DFT results

PBE0-D4//rev-vdW-DF2 predicts that solid Sn(C8H4F13S)4 (C8H4F13S has SMILES FC(F)(F)C(F)(F)C(F)(F)C(F)(F)C(F)(F)C(F)(F)CC[S-]) (molecular crystal, sp. gr. C2/c, Z(primitive) = 2) (remark: the same calculation in rev-vdW-DF2 missed its lab check on differences between like compounds) has an electronic sublimation energy (no vibrational corrections) of 207.9 kJ mol⁻¹, an enthalpy of sublimation at 298 K, estimated as the static sublimation energy minus 2RT of 202.9 kJ mol⁻¹ and a D4 dispersion contribution to the static sublimation energy of 231.6 kJ mol⁻¹.
optB88-vdW on rev-vdW-DF2 geometries predicts that an ordered monolayer of the carboxylic acid C13H10O2 (R-COOH → RCOO* + ½ H2, R = biphenyl-4-yl) on bare Ru(0001) (3.17 molecules per nm², 1 per cell) (remark: not checked against measurements; noisy by about 0.05 eV) has a work function of the surface without the monolayer of 5.32 eV.
transition-state theory on r2SCAN+rVV10 gives Mo(CO)6 adsorbed on a full inhibitor layer of HCOOH (bound by HCOOH + OH* → CHO2* + H2O; 4.1 per nm²) on amorphous SiO2 surface with an OH density of 4.1 nm⁻² (supercell area 1.45 nm², p_gas = 10 Pa) (remark: not checked against measurements; one patch of a glass that a learned potential made; the slab has a lower form; with estimated vibrations) a log10 of the equilibrium fractional coverage of the molecular (non-dissociated) precursor state at 250 °C, ignoring its reactions of -8.1.
rev-vdW-DF2 predicts that CH3C(CH)O adsorbed on Si-terminated CoSi2(111) has a shortest interfacial C–Si bond, adsorbate C to surface Si of 1.98 Å, a shortest interfacial C–Co bond, adsorbate C to surface Co of 2.04 Å, a shortest interfacial O–Si bond, adsorbate O to surface Si of 1.77 Å, a maximum C–H bond distance in the adsorbate of 1.10 Å, a longest C-C bond length in the adsorbate of 1.49 Å and a d(C–O) in the adsorbate of 1.32 Å.
a mean-field microkinetic model on optB88-vdW//rev-vdW-DF2 (worse than guessing on published processes) predicts that thermally activated ALD of Ir on the (211) face of iridium by dosing bis(ethene)(cyclopentadienyl)iridium and then O2 (doses: 10 Pa for 2 s then 100 Pa for 10 s, with 5 s purges) (remark: this model missed its lab check; every site acts as a step edge in the model; the precursor already loosens a ligand as it lands; the model has no sink for the precursor's carbon, so any that stays limits growth) has a minimum ALD-window substrate temperature (50–400 °C scanned) of 225 °C.
r2SCAN+rVV10 predicts that rutile TiO2 with 4 In_Ti and 2 V_O per 8-f.u. cell (lowest arrangement found, stress-free, space group Imma, the ideal rutile cell's axes a ≤ b) (remark: this method missed its lab check; the rutile cell is probably only metastable; undoped rutile TiO2 comes out much too soft) has a polar soft-mode frequency ωSM along a of 150 cm^-1, a wavenumber of the soft transverse optical phonon polarised along b of 150 cm^-1, a soft-mode frequency (E ∥ c) of 94 cm^-1, a relative weight of the soft mode in the phonon part of the permittivity (E ∥ a) of 0.19, a fraction of the b-axis ionic permittivity due to the soft mode of 0.19 and a relative weight of the soft mode in the phonon part of the permittivity (E ∥ c) of 0.18.
r2SCAN meta-GGA gives Mn at the Cu(111)/TaN(0001) coincidence interface with N-terminated WC-type TaN (interfacial solute density of one atom per 0.66 nm², 4:3 surface cells in coincidence at 30°, TaN side strained by -0.6% and -0.6%) (remark: this method missed its lab check; an idealized interface, with no sites tried inside the TaN; the fracture surfaces are metastable) a Rice-Wang change in work of separation per solute atom, solute on the Cu fracture surface (negative if embrittling) of 0.78 eV and a Δ(2γ_int), solute on the Cu fracture surface of 0.19 J/m².
PBE0-D3(BJ)//ωB97X-D3(BJ) predicts that the gas-phase dissociative ionization e⁻ + GaMe(NHMe) → GaMe + NHMe⁺ (rearranged) + 2 e⁻ (remark: not checked against measurements) has a 0 K thermochemical limit for the reaction of 7.90 eV.